At the DFT (r2SCAN) level, C15 NbCr2 [Fd-3m] shows a lattice constant a of 6.914 Å, a mass density of 7.915 g/cm3, an average nearest-neighbor distance of 2.585 Å and a mean bond length at the Cr site for 6-fold coordination of 2.444 Å. Experimentally, NbCr2 (Fd-3m) has a = 6.99 Å (MgCu2 type) and a density of 7.7 g/cm³ (C15, 298 K).